{"compound": "Ni2 Pt7", "space_group": "P-31m, trigonal", "system": "at 5 GPa", "method": "PBEsol+SOC", "net magnetic moment [μB per atom]": 0.31}
{"compound": "WMo2", "space_group": "P4/nmm", "method": "PET-MAD-S 1.6 (machine-learned potential)", "formation energy [eV per atom]": 0.00}